optB88-vdW predicts that YGaAl2N4 (Pmm2) has an average electron effective mass of 0.56 m_0. AM05 predicts that ordered W0.5Mo0.5O3 (R3m, no. 160) has an average electron effective mass of 0.89 m_0. DFT (PBEsol) predicts that Na3H2F (Immm, no. 71) has an average electron effective mass of 0.52 m_0. rSCAN gives Li2CdSiSe4 (I-42m) an average electron effective mass of 0.21 m_0. HLE17 gives CdAgPO4 (I-4, no. 82) an average electron effective mass of 0.49 m_0. DFT (r2SCAN) predicts that the barium cadmium tin selenide BaCdSn2Se4 (C2/m, no. 12) (remark: doubtful) has an average electron effective mass of 0.25 m_0. r2SCAN+rVV10 gives WMoSe2S2 (P1, no. 1) an average electron effective mass of 0.67 m_0. GLLB-SC predicts that the barium calcium magnesium telluride BaCaMgTe3 (Cmcm, no. 63) has an average electron effective mass of 0.43 m_0. DFT (PBEsol) predicts that AlPS2TeSe (P1, no. 1) (1 + 1 superlattice) has an average electron effective mass of 0.67 m_0. hybrid DFT (HSE06) predicts that the calcium zirconium titanium nitride Ca3Zr2TiN6 (C2/m, no. 12) (remark: doubtful) has an average electron effective mass of 0.32 m_0. DFT (LDA) predicts that the vanadium rhodium germanide VRhGe (F-43m, no. 216) (remark: doubtful: the gap is so narrow that the bands may be inverted) has an average electron effective mass of 0.30 m_0. rVV10 gives HfSn2S2Se4 (P3m1) an average electron effective mass of 0.46 m_0. DFT (LDA) predicts that Cs2NaNbSe4 (I-42m) has an average electron effective mass of 0.70 m_0. DFT (r2SCAN) predicts that half-Heusler HfPtGe has an average electron effective mass of 1.01 m_0. MS2 predicts that CsKBrI (R3m, no. 160) has an average electron effective mass of 0.39 m_0. DFT (r2SCAN) gives the calcium tantalum oxide CaTa2O6 (P-31m, no. 162) an average electron effective mass of 1.46 m_0. AM05 predicts that HgBiSbF8 (Cm, no. 8) has an average electron effective mass of 1.49 m_0. SCAN+rVV10 gives the lead cadmium tin selenide Pb2CdSnSe4 (R3m, no. 160) (remark: doubtful) an average electron effective mass of 0.15 m_0. DFT (LDA) gives beta-SrCN2 (R-3m) (at 6 GPa) an average electron effective mass of 0.56 m_0. DFT (LDA) gives SnGe3S8 (C2) (remark: doubtful: it relaxed to a cell whose proportions differ from the given one's by over 8%) an average electron effective mass of 0.34 m_0. AM05 gives the scandium gold oxide ScAuO2 (P63/mmc, no. 194) (+0.5% biaxial strain in the (0001) plane) an average electron effective mass of 0.60 m_0. mBJ gives AgAuCdSiS4 (I-4) an average electron effective mass of 0.26 m_0. DFT (r2SCAN) predicts that the cesium rubidium lithium sulfide CsRbLi2S2 (P4mm, no. 99) (remark: doubtful) has an average electron effective mass of 0.36 m_0. r2SCAN+D3(BJ) gives Cd2HgZnS4 (P3m1) an average electron effective mass of 0.13 m_0. HISS predicts that HgGa4As4Te (R3m, no. 160) has an average electron effective mass of 0.05 m_0. WC gives the thallium vanadium fluoride TlVF6 (R-3m, no. 166) an average electron effective mass of 3.40 m_0. AM05 predicts that SrPdH2 (R-3m) has an average electron effective mass of 0.24 m_0. N12 gives Al3As2Sb (Imm2, no. 44) an average electron effective mass of 0.33 m_0. HISS gives the magnesium lead tin sulfide Mg2Pb2SnS5 (R3m, no. 160) an average electron effective mass of 0.33 m_0. SCAN+rVV10 gives Rb2SnZn2Te4 (C2/m) (remark: doubtful) an average electron effective mass of 0.39 m_0. rVV10 gives SnB2O3H2 (P31m, no. 157) an average electron effective mass of 1.28 m_0. DFT (LDA) gives Y2S2Te (P-3m1, no. 164) an average electron effective mass of 0.59 m_0.